DFT results

We ran r²SCAN + defect scattering theory on OsSi (osmium silicide) (space group Pm3̄m) (remark: not checked against measurements; may not be converged with the cell's size; spin-orbit coupling would change it) and found that its residual resistivity per at.% of excess Os (dilute limit, with Si vacancy as the compensating defect) is 17.1 μΩ cm and its residual resistivity per at.% of excess Si (dilute limit, with Os vacancy as the compensating defect) is 8.68 μΩ cm.